DFT results

Formula; Symmetry; Theory; Remark; top zone-centre optical mode [cm-1]
NiCoO2; R-3m; DFT-HSE06; without LO-TO splitting; 787
CuIn; P63/mmc, #194; DFT-HSE06; without LO-TO splitting; 241